Computed values

Crystal & Symmetry & Case & Functional & Surface energy [J m⁻²] \\
\hline
TaV$_{2}$W$_{2}$Si$_{10}$ (tantalum vanadium tungsten silicide) & C2, no. 5 & (20-1) surface plane & r2SCAN meta-GGA & 2.2 \\
rocksalt SnTe(110) surface & - & - & r²SCAN+rVV10 & 0.4 \\
L21 Fe$_{2}$TiAl(210) surface & - & - & r2SCAN meta-GGA & 2.2 \\
Fe$_{2}$AlSi (iron aluminum silicide) & Pm-3m, no. 221 & (221) surface plane & r2SCAN meta-GGA & 2.0 \\
Hf$_{3}$SnO$_{8}$ (hafnium tin oxide) & P-1, no. 2 & (010) surface plane & r2SCAN meta-GGA & 1.5 \\
intermetallic Zr$_{6}$Co$_{7}$Al$_{16}$(331) surface & Fm-3m, no. 225 & - & r2SCAN meta-GGA & 2.1 \\
intermetallic Pd$_{4}$Cu$_{3}$(010) surface & C2/m, no. 12 & - & r2SCAN meta-GGA & 1.6 \\
Sc$_{2}$InN (scandium indium nitride) & P6$_{3}$/mmc, no. 194 & (10-11) surface plane & r2SCAN meta-GGA & 1.4 \\